DFT results

HSE06 run on 4H-SiC, B on the Si site (BSi), lowest formation energy configuration for each q (remark: not checked against measurements) finished: defect relaxation volume in charge state -1 at EF = E_VBM = -6.2 Å³, relaxation volume of the defect with charge -1, electron chemical potential at the CBM = -6.6 Å³, strain derivative of the defect formation energy, dE_f/dε, for biaxial tension in the (001) plane, q = -1, EF at the VBM = 199 meV/%, strain derivative of the defect formation energy under uniaxial tension along [100], charge state -1, Fermi level at the VBM = 79 meV/%